Calculated properties

r2SCAN meta-GGA predicts that the cesium indium oxide CsInO₂ (R3̄m) has a mean atomic volume of 17.0 A^3/atom.
r2SCAN+rVV10 predicts that Na₂Sr₃YCuZn₄Si₅ (R3m) has a mean atomic volume of 21.8 A^3/atom.
r2SCAN meta-GGA predicts that the (010) surface of nickel copper zinc germanide NiCu₁₆ZnGe₆ (Pm) (treated as non-magnetic) has a surface energy of 1.08 J/m^2.
r2SCAN meta-GGA gives the potassium cadmium oxide K₂CdO₂ (C2/c) a shear modulus μ of 16 GPa and a Young's modulus of 44 GPa.
r2SCAN meta-GGA gives the (101) surface of Ta3Ru8Al5 (I4/mmm) a vacuum work function of 4.22 eV.
r2SCAN meta-GGA gives Zr₃Pt₂CuIn₂Sb(100) surface (I4̄m2) a surface energy of 1.78 J/m^2.
r2SCAN meta-GGA gives the (111̄) surface of copper tantalum niobium oxide Cu₁₃Ta₆Nb₆O₃₆ (C2/m) a surface energy of 0.67 J/m^2.
r2SCAN meta-GGA gives yttrium oxide (Y₂O₃) (Pn3̄m) a magnetization M of 0.00 μB per atom.
r2SCAN meta-GGA predicts that Nb₃Cu₂Sn₂ intermetallic (P4/mmm) has a mean atomic volume of 18.9 A^3/atom.
r2SCAN+rVV10 gives Li2ZnSe2 (Pmm2) a ρ of 4.04 g cm⁻³, an E_hull (compound itself excluded from the hull) of 43 meV per atom and a cohesive energy per atom of 3.20 eV/atom.
r2SCAN meta-GGA predicts that Sc₂CF (I4₁/amd) has a K_0 of 119 GPa.
r2SCAN meta-GGA gives the scandium niobium carbide Sc₃NbC₃ (Pm3̄m) a ΔE_f of -0.68 eV/atom.
r2SCAN+rVV10 gives the (111) surface of copper beryllium indium telluride CuBe₂InTe₄ (I4̄2m) (remark: may be polar) a surface energy of 0.60 J/m^2.
r2SCAN meta-GGA gives NaSr3SbO6 (C2) a magnetization M of 0.00 μB per atom.
r2SCAN meta-GGA gives K₃Al₁₂O₄N₁₀(001) surface (P4̄2m) a vacuum work function of 2.31 eV.
HSE06 hybrid DFT predicts that the magnesium zinc oxide Mg₂ZnO₃ (P3̄m1) (remark: or more) has a HSE06 minimum direct CB1–CB2 splitting near the CBM of 3 eV.